compound & space group & method & atomic volume [Å^3/atom] \\
\hline
MnNi$_5$Ga$_4$ & P4/mmm, no. 123 & DFT (PBEsol) & 11.9 \\